Simulation summary

N$_8$Sc$_5$Y$_3$ in #10, neutral Sc on the Y site (Sc$_{Y}$) (site 3 of 3), periodic cell with 32 atoms / HSEsol / calculated largest E$_g$ near the Fermi energy 0.855 eV / calculated HOMO-LUMO gap 0.855 eV